Simulation summary

## 5-layer stack of BN in Ab Ca Ab Ba Ab stacking, sites lettered from the bottom, anions in capitals
HSE06 on r²SCAN+rVV10 geometries results
remark: not checked against measurements
theoretical band gap: 5.52 eV

## La-substituted rutile TiO2 (8-f.u. supercell, 2 La_Ti, 1 oxygen vacancy), lowest arrangement found, (110) film at +2% biaxial strain, space group P1
DFT-LDA results
remark: not checked against measurements; the rutile cell is partly reconstructed; for one orientation of the dopants
theoretical band gap: 2.59 eV

## perovskite cell of 4 SrTiO3 units with 1 of its titanium atoms replaced by zirconium, (001) film at -2% biaxial strain, space group P4
DD-PBE0 on r²SCAN+rVV10 geometries results
remark: not checked against measurements; for one orientation of the dopants
theoretical band gap: 3.73 eV

## monoclinic (P21/c) HfO2 with In on 3.12% of the cation sites and Ta on 3.12% of the cation sites, stress-free, one quasi-random Hf30InTaO64 cell
DFT-LDA results
remark: not checked against measurements
theoretical band gap (counting any defect levels): 3.62 eV

## rock-salt GaN co-doped with 25 at.% Mg and 12.5 at.% Nb (cation basis), stress-free, one quasi-random Ga30Mg12Nb6N48 cell
r²SCAN+rVV10 results
remark: the same calculation in HSE06 missed its lab check
theoretical band gap (counting any defect levels): 1.88 eV

## polar orthorhombic (Pca21) HfO2, (011) film at 0% biaxial strain, uniform polarization reversal with oxygen crossing the cation planes, through Pbcm
HSE06 on r²SCAN+rVV10 geometries results
theoretical band gap (at the transition state): 5.93 eV

## In-doped wurtzite GaN with In on 4.17% of cation sites, stress-free, one quasi-random Ga46In2N48 cell, uniform polarization reversal through the layered hexagonal structure
HSE06 on r²SCAN+rVV10 geometries results
theoretical band gap (at the transition state): 2.63 eV

## wurtzite ZnO with Si on 4.17% of the cation sites and compensating vacancies on 4.17% of the cation sites, stress-free, one quasi-random Zn44Si2O48 cell
r2SCAN meta-GGA results
remark: the same calculation in HSE06 missed its lab check
theoretical band gap (counting any defect levels): 1.19 eV

## La-doped wurtzite Al0.75Sc0.25N with La on 8.33% of cation sites, stress-free, one quasi-random Al32Sc12La4N48 cell
r2SCAN meta-GGA results
remark: the same calculation in HSE06 missed its lab check
theoretical band gap (counting any defect levels): 2.97 eV

## polar orthorhombic ZrO2 (space group 29) with cation-site Y at 12.5% and compensating O vacancies on 3.12% of the O sublattice, (111) film at 0% biaxial strain, one quasi-random Zr28Y4O62 cell
DFT-LDA results
remark: not checked against measurements; a more distorted form of the stress-free polar phase is lower
theoretical band gap (counting any defect levels): 3.44 eV

## barium-doped ZrO2, monoclinic P21/c polymorph, 6.25% cation-site substitution, 3.12% of O sites vacant as compensation, clamped to the polar phase's (111) plane at +2% biaxial strain, in its own lowest orientation, one quasi-random Zr30Ba2O62 cell
HSE06 on r²SCAN+rVV10 geometries results
remark: not checked against measurements
theoretical band gap (counting any defect levels): 5.32 eV

## aluminum- and gallium-doped Pca2_1 ZrO2 with the two dopants on 3.12% and 3.12% of the cation sites respectively and 1.56% of the O sites vacant for charge compensation, stress-free, one quasi-random Zr30AlGaO63 cell
HSE06 on r²SCAN+rVV10 geometries results
remark: not checked against measurements
theoretical band gap (counting any defect levels): 5.14 eV

## charge-compensated Y-doped tetragonal HfO2 (P42/nmc) with Y on 6.25% of cation sites and vacancies on 1.56% of O sites, clamped to the polar phase's (111) plane at -2% biaxial strain, in its own lowest orientation, one quasi-random Hf30Y2O63 cell
r²SCAN+rVV10 results
remark: not checked against measurements; the tetragonal cell is distorted, and is tetragonal only on average
theoretical band gap (counting any defect levels): 4.93 eV

## Hf0.5Zr0.5O2:Ce (6.25 cat%) in the monoclinic P21/c phase, clamped to the polar phase's (111) plane at +3% biaxial strain, in its own lowest orientation, one quasi-random Hf15Zr15Ce2O64 cell
r2SCAN meta-GGA results
remark: not checked against measurements
theoretical band gap (counting any defect levels): 2.52 eV

## polar o-phase Hf0.5Zr0.5O2 (Pca2_1) doped with Y on 6.25% of cation sites, with 1.56% of the O sites vacant for charge compensation and a further 1.56% vacant uncompensated, stress-free, one quasi-random Hf15Zr15Y2O62 cell
r2SCAN meta-GGA results
remark: not checked against measurements
theoretical band gap (counting any defect levels): 1.45 eV

## Ti-doped t-ZrO2 (P42/nmc, 6.25% Ti on cation sites), clamped to the polar phase's (001) plane at 0% biaxial strain, in its own lowest orientation, one quasi-random Zr30Ti2O64 cell
r²SCAN+rVV10 results
remark: not checked against measurements
theoretical band gap (counting any defect levels): 3.89 eV

## wurtzite ZnO with Be on 25% of the cation sites, (0001) film at -1% biaxial strain, one quasi-random Zn36Be12O48 cell
HSE06 on r²SCAN+rVV10 geometries results
remark: this method missed its lab check
theoretical band gap (counting any defect levels): 3.42 eV

## Hf0.5Zr0.5O2 in space group Pca2₁ (No. 29), (111) film at -2% biaxial strain, one quasi-random Hf16Zr16O64 cell
r²SCAN+rVV10 results
remark: not checked against measurements
theoretical band gap: 4.60 eV

## Sr-doped wurtzite ZnO with Sr on 4.17% of cation sites, stress-free, one quasi-random Zn46Sr2O48 cell, lowest unconstrained path found for polarization reversal in 48 formula units
HSE06 on r²SCAN+rVV10 geometries results
theoretical band gap (at the transition state): 2.67 eV

## Al0.83Sc0.17N, layered hexagonal, buckling suppressed by constraint, In dopant on 2.08% of cation sites, stress-free, one quasi-random Al39Sc8InN48 cell
GGA-PBEsol results
remark: the same calculation in HSE06 missed its lab check
theoretical band gap (counting any defect levels): 2.20 eV

## tetragonal P42/nmc Hf0.5Zr0.5O2 with In and Ta substituting 6.25% and 6.25% of the cations, respectively, stress-free, one quasi-random Hf14Zr14In2Ta2O64 cell
HSE06 on r²SCAN+rVV10 geometries results
remark: not checked against measurements
theoretical band gap (counting any defect levels): 5.45 eV

## Sb-doped wurtzite GaN with Sb on 8.33% of cation sites, stress-free, one quasi-random Ga44Sb4N48 cell, lowest unconstrained path found for polarization reversal in 48 formula units
HSE06 on r²SCAN+rVV10 geometries results
remark: the saddle is unconfirmed
theoretical band gap (at the transition state): 1.32 eV

## perovskite cell of 8 SrTiO3 units with 5 of its titanium atoms replaced by zirconium, one quasi-random cell, stress-free, space group P1
DD-PBE0 on r²SCAN+rVV10 geometries results
remark: not checked against measurements
theoretical band gap: 4.53 eV

## B-doped wurtzite Al0.75Sc0.25N with B on 8.33% of cation sites, (0001) film at +2% biaxial strain, one quasi-random Al32Sc12B4N48 cell, lowest unconstrained path found for polarization reversal in 48 formula units
HSE06 on r²SCAN+rVV10 geometries results
theoretical band gap (at the transition state): 3.72 eV

## wurtzite GaN with Sc on 33.3% of the cation sites, (0001) film at 0% biaxial strain, one quasi-random Ga32Sc16N48 cell
DFT-LDA results
remark: the same calculation in HSE06 missed its lab check
theoretical band gap (counting any defect levels): 2.68 eV

## Hf0.5Zr0.5O2:Ce (12.5 cat%) in the monoclinic P21/c phase, clamped to the polar phase's (111) plane at +2% biaxial strain, in its own lowest orientation, one quasi-random Hf14Zr14Ce4O64 cell
GGA-PBEsol results
remark: not checked against measurements
theoretical band gap (counting any defect levels): 2.23 eV

## co-substituted layered hexagonal GaN (no buckling allowed) with Zn at a cation fraction of 4.17% and O at an anion fraction of 4.17%, stress-free, one quasi-random Ga46Zn2N46O2 cell
r2SCAN meta-GGA results
remark: the same calculation in HSE06 missed its lab check
theoretical band gap (counting any defect levels): 1.80 eV

## rutile-structured TiO2 with Ti-site co-substitution of 1 In and 1 Sb per 8-f.u. supercell, lowest arrangement found, stress-free, space group Cm
DD-PBE0 on r²SCAN+rVV10 geometries results
remark: not checked against measurements
theoretical band gap: 3.35 eV

## rock-salt GaN co-doped with 12.5 at.% Zn and 4.17 at.% Mo (cation basis), stress-free, one quasi-random Ga40Zn6Mo2N48 cell
GGA-PBEsol results
remark: the same calculation in HSE06 missed its lab check
theoretical band gap (counting any defect levels): 0.89 eV

## perovskite cell of 8 SrTiO3 units with 4 of its strontium atoms replaced by barium, one quasi-random cell, (001) film clamped to the lattice of LaNiO3, space group P42mc
DD-PBE0 on r²SCAN+rVV10 geometries results
remark: not checked against measurements; functionals give different forms of the perovskite cell; for one orientation of the dopants
theoretical band gap: 3.59 eV

## polar orthorhombic (Pca21) HfO2 with Zr on 75% of the cation sites, with the dopants filling adjacent cation planes in turn, normal to the polar phase's c axis, stress-free, Zr24Hf8O64 cell, uniform polarization reversal with oxygen crossing the cation planes, through Pbcm
HSE06 on r²SCAN+rVV10 geometries results
theoretical band gap (at the transition state): 5.60 eV

## polar orthorhombic ZrO2 (space group 29) with cation-site Gd at 6.25% and compensating O vacancies on 1.56% of the O sublattice, (111) film at -1% biaxial strain, one quasi-random Zr30Gd2O63 cell, lowest unconstrained path found for polarization reversal in 32 formula units
HSE06 on r²SCAN+rVV10 geometries results
remark: 4f levels left out
theoretical band gap (at the transition state): 5.40 eV